{"formula": "amorphous In-Ga-Zn oxide (In:Ga:Zn = 4:1:1)", "case": "O atom (bonded to 2 In and 1 Zn; 3.60 Å from the defect) at interstitial H (charge -1; as a hydroxyl; nearest metals Zn at 2.3 Å, Ga at 2.5 Å, In at 2.5 Å, Zn at 2.7 Å and Ga at 2.8 Å)", "xc": "HSE06 on r2SCAN geometries", "remark": "such values missed their lab check; a learned potential made the glass; it may ionize in a larger cell; metals trap two of the electrons, and in HSE06 such forms are almost never as stable as charge +1", "quadrupole coupling C_Q of ¹⁷O [MHz]": 4.35}
{"formula": "dissociative attachment process e + Al(SiH3)Cl2 → Cl⁻ + Al(SiH3)Cl in the gas phase", "xc": "PBE0-D3(BJ)//ωB97X-D3(BJ)", "remark": "not checked against measurements", "thermochemical threshold energy at 0 K [eV]": 1.34}
{"formula": "an isolated pair of neutral Tc and Sb atoms", "case": "lowest electronic state found, spin-unrestricted", "xc": "scalar-relativistic r2SCAN", "expectation value of S² (0.35 Å apart)": 2.03, "expectation value of S² (0.4 Å apart)": 2.05, "expectation value of S² (0.45 Å apart)": 2.14, "expectation value of S² (0.5 Å apart)": 12.02, "expectation value of S² (0.6 Å apart)": 2.01, "expectation value of S² (0.7 Å apart)": 0.00}
{"formula": "pristine surface of amorphous InGaZnO4", "case": "surface In atom (bonded to 4 O, and to Cl of the adsorbate; 1.1 Å below the adsorbate-free surface's top heavy atom) beside intact adsorbed ZnCl2, surface coverage 0.86 nm⁻²", "xc": "HSE06 ΔSCF on r2SCAN+rVV10 geometries", "remark": "its lab check passed, but had no case like this; one small patch, and a learned potential made the glass; its calibration, in a metal, may not carry over", "core-level In 3d5/2 binding energy (from the vacuum level of the adsorbate-free surface, calibrated to one measured line) [eV]": 450.62}
{"formula": "wurtzite-type GaN with magnesium substituted on 12.5% and zirconium on 12.5% of the cation sites", "case": "zero external stress, single Ga36Mg6Zr6N48 SQS cell, concerted ferroelectric switching via layered hexagonal geometry", "xc": "DFT (LDA)", "remark": "not checked against measurements", "switching barrier [meV per formula unit]": 263.1, "energy of the reversed state relative to the start, with the dopants left in place [meV per formula unit]": -2.9, "spontaneous polarization (half the charge switched along c) [μC/cm²]": 123.7}
{"formula": "F_i in amorphous Ga2O3", "case": "fluoride site in the -1 state, F bound to 2 Ga (1.92, 2.12 Å), EF at the CB edge, ref. ½F2", "xc": "HISS", "remark": "a learned potential made the glass; not checked against measurements; one site in one model", "formation energy (charge -1) [eV]": -4.32}
{"formula": "gaseous TaCl(OEt)", "case": "name: chloro(ethoxo)tantalum", "xc": "ωB97M-V//ωB97X-D3(BJ)", "remark": "a ground state's spin is unsure; spin-contaminated", "change in the cation's energy on relaxing from the neutral's geometry [eV]": -0.36, "change in the anion's energy on relaxing from the neutral's geometry [eV]": -0.07}
{"formula": "one K atom on free-standing graphene with a four-atom hole (one C and its three neighbours) whose 6 rim atoms each carry one H", "xc": "rev-vdW-DF2 on r2SCAN+rVV10 geometries", "remark": "the same calculation in r2SCAN+rVV10 missed its lab check", "binding energy (at its deepest site, against the free atom, positive if bound) [eV]": 1.83, "energy relative to the free atom (at the transition state for passing through) [eV]": -0.46, "energy relative to an adatom on the pristine sheet (at its deepest site) [eV]": -0.58, "energy relative to an adatom on the pristine sheet (at the transition state for passing through) [eV]": 0.79}
{"formula": "gas-phase electron-impact dissociative ionization FeBr(CO)4 + e⁻ → CO⁺ + FeBr(CO)3 + 2e⁻", "xc": "B2GP-PLYP-D3(BJ)//ωB97X-D3(BJ)", "remark": "not checked against measurements; a ground state's spin is unsure", "thermochemical threshold energy at 0 K [eV]": 15.33}
{"formula": "amorphous phase of In-Ga-Zn-O with 4:2:3 cation stoichiometry", "case": "O atom (bonded to 2 Ga and 2 Zn; 3.75 Å from the defect) at interstitial H (charge -1; as a hydroxyl; nearest metals In at 2.6 Å, In at 2.7 Å, In at 2.8 Å, In at 2.8 Å and Zn at 3.1 Å)", "xc": "HSE06 on r2SCAN geometries", "remark": "such values missed their lab check; a learned potential made the glass; it may ionize in a larger cell; metals trap two of the electrons, and in HSE06 such forms are almost never as stable as charge +1; includes a lasting rearrangement of the glass", "quadrupole coupling C_Q of ¹⁷O [MHz]": -2.53}
{"formula": "hexagonal La2O3", "sg": "P-3m1", "case": "N on O's site next to a vacancy of La, charge +1, spin 1/2, on the O site with 4 La at a mean 2.39 Å, about C1 symmetry, nucleus: La with 6 O at 2.34 to 2.56 Å and 1 N at 3.26 Å, 3.26 Å from the atom with the most spin", "xc": "DD-PBE0 on HSE06 geometries", "remark": "the isotropic part lacks core polarization", "isotropic ¹³⁹La hyperfine coupling a [MHz]": -3.24, "axial ¹³⁹La hyperfine coupling b (A∥ = a + 2b) [MHz]": 0.91}
{"formula": "gaseous nPrCOOH", "case": "name: butyric acid", "xc": "binary-encounter-Bethe (BEB) theory on Hartree-Fock orbitals with an ωB97M-V threshold", "remark": "not checked against measurements", "electron energy at the peak of the ionization cross section [eV]": 86}
{"formula": "a-SiO2 (4.1 OH/nm²)", "case": "reaction [C5H13O2Si]* + Ru(tmm)(CO)3 → [C5H13O2Si]Ru(tmm)(CO)2* + CO (Ru(tmm)(CO)3 = tricarbonyl(trimethylenemethane)ruthenium) at a full inhibitor layer of trimethoxy(propyl)silane (bound by Si(nPr)(OMe)3 + H* → SiC5H13O2* + CH4O; 2.8 per nm²), 1.45 nm² supercell, gas pressure 10 Pa", "xc": "transition-state theory on rev-vdW-DF2//r2SCAN+rVV10", "remark": "not checked against measurements; an unconfirmed saddle; one patch of a glass that a learned potential made; the separated products may be too high; the slab has a lower form; with estimated vibrations", "log10 of the net rate per site in s⁻¹, ignoring competing reactions (150 °C)": -18.3, "log10 of the net rate per site in s⁻¹, ignoring competing reactions (250 °C)": -15.2, "log10 of the net rate per site in s⁻¹, ignoring competing reactions (350 °C)": -13.0}
{"formula": "a-C:H with a hydrogen content of 36 at.% (simulation cell C96H54)", "case": "one Ne atom, energetically preferred site in one glass model, centered 2.38 Å from the nearest atom of the unperturbed network, closest approach Ne–H at 2.43 Å, guest at rest", "xc": "r2SCAN+rVV10", "remark": "the glass is a bond-switching model", "harmonic wavenumber of the guest with the glass held still (highest mode) [cm-1]": 160, "harmonic wavenumber of the guest with the glass held still (2nd highest mode) [cm-1]": 90, "harmonic wavenumber of the guest with the glass held still (3rd highest mode) [cm-1]": 60}
{"formula": "polar orthorhombic (Pca21) ZrO2 with S on 6.25% of the anion sites", "case": "stress-free, Zr32O60S4 cell", "xc": "r2SCAN+rVV10", "remark": "not checked against measurements", "mean optical permittivity": 5.54}
{"formula": "In-site-doped In2O3 (Ia-3) with [Ta]/([Ta] + [In]) = 3.12% (9.5×10²⁰ cm⁻³)", "case": "neutral dopant in a periodic supercell, site coordinated by 6 O, undoped r2SCAN lattice parameters, site symmetry 2, without SOC", "xc": "LAK on r2SCAN geometries", "remark": "the same calculation in HSE06 missed its lab check; another form is close in energy, and other methods may prefer it", "rise of the absorption edge (undoped host with as many electrons in rigid bands) [eV]": 1.680, "optical effective mass (undoped host with as many electrons in rigid bands) [m_e]": 0.463, "unscreened plasma energy (undoped host with as many electrons in rigid bands) [eV]": 2.39}
{"formula": "bare ruthenium(0001)", "case": "reaction RuCp2 → C10H9Ru* + H* (by C-H scission; RuCp2 = bis(cyclopentadienyl)ruthenium) at a full inhibitor layer of 3-hexyne (bound by hexyne → C6H9* + ½ H2; 3.2 per nm²), less one molecule per cell,, 1.57 nm² supercell, gas pressure 10 Pa", "xc": "transition-state theory on optB88-vdW//r2SCAN+rVV10", "remark": "not checked against measurements; an unconfirmed saddle; assumes that the H is carried off; with estimated vibrations", "log10 of the net rate per site in s⁻¹, ignoring competing reactions (150 °C)": -8.4, "log10 of the net rate per site in s⁻¹, ignoring competing reactions (250 °C)": -6.8, "log10 of the net rate per site in s⁻¹, ignoring competing reactions (350 °C)": -5.8}
{"formula": "a-TiO2 (4.1 OH/nm²)", "case": "bis(cyclopentadienyl)dimethylhafnium adsorbed, 1.46 nm² supercell, gas pressure 10 Pa", "xc": "transition-state theory on optB88-vdW//r2SCAN+rVV10", "remark": "not checked against measurements; one patch of a glass that a learned potential made", "log10 of the equilibrium fractional coverage by the intact molecule, ignoring reactions (250 °C)": -3.1}
{"formula": "hydrogenated amorphous silicon nitride (SiN:H) with 20% H (modelled as Si44N62H26)", "case": "one Ne atom, at one cell's lowest site, centred 2.65 Å from the nearest atom of the undisturbed glass, closest contact Ne to H 2.65 Å", "xc": "r2SCAN on r2SCAN+rVV10 geometries", "remark": "not checked against measurements; the glass is a bond-switching model", "solution energy (from the free gas, negative if bound) [eV]": -0.06}
{"formula": "charge-compensated Y/Ce co-doped polar orthorhombic HfO2 (Pca2_1) with Y on 12.5% and Ce on 6.25% of cation sites and vacancies on 3.12% of O sites", "case": "zero pressure, single Hf26Y4Ce2O62 SQS realization, uniform (no nucleation or domain walls) switching via Pbcm with through-plane O displacement past the cations", "xc": "r2SCAN+rVV10", "remark": "not checked against measurements; the polar phase is strongly distorted", "switching barrier [meV per formula unit]": 216.3, "energy of the reversed state relative to the start, with the dopants left in place [meV per formula unit]": 13.9, "spontaneous polarization (half the charge switched along c) [μC/cm²]": 81.7}
{"formula": "Σ75 (7-51)[11-2] symmetric tilt grain boundary in rock-salt ZrN", "xc": "RPBE", "remark": "not checked against measurements", "work of separation [J/m²]": 2.42}
{"formula": "amorphous Al2O3 with 7.2 OH per nm²", "case": "reaction O-[C3H9Si]* + AlMe2(OiPr) → O-AlMe(OiPr)* + [C3H9Si]Me (AlMe2(OiPr) = isopropoxodimethylaluminium) at a full inhibitor layer of (dimethylamino)trimethylsilane (bound by SiMe3(NMe2) + H* → SiC3H9* + C2H7N; 2.7 per nm²), 1.11 nm² cell", "xc": "r2SCAN+rVV10", "remark": "one patch of a glass that a learned potential made; the slab has a lower form", "Bader charge of the reacting O atom at the transition state [e]": -1.72, "Bader charge of the reacting Si atom at the transition state [e]": 2.95, "Bader charge of the reacting Al atom at the transition state [e]": 2.50, "Bader charge of the reacting C atom at the transition state [e]": -0.77}
{"formula": "the gas-phase dissociative electron attachment e⁻ + SnH3(iPr) → SnH3⁻ + iPr", "xc": "CCSD(T)//ωB97X-D3(BJ)", "remark": "not checked against measurements", "thermochemical threshold energy at 0 K [eV]": 0.75}
{"formula": "gas-phase reaction CoCp(CO) + SiH3OH → CoH(OSiH3)Cp(CO)", "case": "second reactant: a molecular model of a lone silanol, in its smallest model; surface modeled: silica", "xc": "ωB97X-D3(BJ)", "H-O distance (broken bond, in the product) [Å]": 2.39, "H-O Mayer bond order (broken bond, in the product)": 0.00, "Co-H distance (new bond in the product) [Å]": 1.44, "Co-H Mayer bond order (new bond in the product)": 0.83, "Co-O distance (new bond in the product) [Å]": 1.87, "Co-O Mayer bond order (new bond in the product)": 0.78}
{"formula": "cation-deficient wurtzite AlN with 2.08% of cation sites vacant to compensate Zr on 6.25% of cation sites", "case": "(0001) film, εxx = εyy = -1%, single SQS cell (Al44Zr3N48)", "xc": "DFT (LDA)", "remark": "not checked against measurements", "lattice constant a [Å]": 3.102, "lattice constant c [Å]": 4.956}
{"formula": "an isolated pair of neutral As and Tc atoms", "case": "lowest electronic state found", "xc": "scalar-relativistic r2SCAN", "energy of the next electron configuration found above the lowest (0.9 Å apart) [eV]": 0.31, "energy of the next electron configuration found above the lowest (1 Å apart) [eV]": 0.27, "energy of the next electron configuration found above the lowest (1.1 Å apart) [eV]": 0.57, "energy of the next electron configuration found above the lowest (1.2 Å apart) [eV]": 0.34, "energy of the next electron configuration found above the lowest (1.4 Å apart) [eV]": 0.70, "energy of the next electron configuration found above the lowest (1.5 Å apart) [eV]": 0.33}
{"formula": "random substitutional bcc Mo0.75Ti0.25 alloy at the midpoint of the (110) GSFE curve for slip vector 1/2[1-11]", "case": "in the absence of segregation", "xc": "RPBE on r2SCAN geometries", "remark": "not checked against measurements", "generalized stacking fault energy [mJ/m²]": 1187}
{"formula": "H-terminated InN(0001)-(2×2) with N adatoms", "case": "reaction GaCH3(g) → GaCH3* (adsorption of a growth species), lateral cell area of 1.30 nm²", "xc": "rev-vdW-DF2//r2SCAN+rVV10", "remark": "not checked against measurements; a bond of the slab itself opens", "adsorption energy (negative if bound) [eV]": -2.20}
{"formula": "clean (111) surface of iridium", "case": "surface Ir atom (bonded to H and 9 Ir, and to Si of the adsorbate; 0.2 Å above the adsorbate-free surface's top heavy atom; one of 2 alike) beside reacted SiH3 (split into SiH (on Ir) and 2 × H (on Ir)), surface coverage 0.98 nm⁻²", "xc": "RPBE ΔSCF on r2SCAN+rVV10 geometries", "remark": "its lab check passed, but had no case like this; other products may be lower", "core-level Ir 4f7/2 binding energy (from the Fermi level, calibrated to one measured line) [eV]": 60.74, "core-level Ir 4f7/2 binding-energy shift (relative to the substrate's own line) [eV]": -0.07}
{"formula": "tetragonal-phase (P4mm) PbZr0.5Ti0.5O3(001) with IrO2-terminated SrIrO3(001) top and bottom contacts shorted together", "case": "17 cation planes thick, ending in PbO, ordered alloy, cubic perovskite SrIrO3 strained to fit the film, abrupt single-domain model", "xc": "TASK on r2SCAN+rVV10 geometries", "remark": "the same calculation in r2SCAN+rVV10 missed its lab check; sensitive to spin; includes any change in the interface's bonding", "change in the electron barrier on polarization switching (pointing away from the electrode minus toward it) [eV]": 1.38}
{"formula": "gas-phase reaction W(PF3)5 → W(PF3)4 + PF3", "xc": "r2SCAN-D4//PBE0-D3(BJ)", "remark": "this method missed its lab check", "bond dissociation enthalpy at 298 K [kJ/mol]": 196.4}
{"formula": "fluorine substituted on the oxygen site at the 180° domain wall on (010) in ferroelectric Pca2_1 HfO2", "case": "tetragonal order retained and polar layers in registry across the DW, defect charge +1, site (0.25, 0.75, 0.25) of the nonpolar reference cell, O site coordination 3, 1 defect/53 Å² of DW, DW propagation by intra-tetrahedral O displacement", "xc": "LDA on r2SCAN+rVV10 geometries", "remark": "not checked against measurements; uncorrected for its images' field, which can attract the wall", "barrier for the wall to step through the defect (easier direction) [eV]": 0.244, "barrier for the wall to step through the defect (harder direction) [eV]": 0.245, "highest overall climb for the wall to pass the defect (easier direction) [eV]": 0.256, "highest overall climb for the wall to pass the defect (harder direction) [eV]": 0.261}